{"formula": "amorphous phase of InGaZnO4 (270 K/ps quench)", "case": "O atom (neighbours Ga at 1.90 Å (which has 5 O), Zn at 1.98 Å (4 O), Zn at 2.05 Å (4 O), In at 2.19 Å (5 O)), melt-quench model no. 1, without defects", "xc": "LAK ΔSCF on r2SCAN geometries", "remark": "not checked against measurements; a learned potential made the glass", "O 1s XPS binding energy shift vs. the mean over O atoms in the defect-free film [eV]": -0.01}